Calculated properties

When the Ag-decorated (11-21)[1-100] symmetric tilt grain boundary in hcp Ru (on Ru sites, solute coverage 4.77 atoms/nm²) is calculated with r2SCAN, the shortest Ag-Ru distance is 2.62 Å, the Bader charge of the Ag solute is -0.13 e and the expansion normal to the boundary, relative to the clean one is 0.11 Å.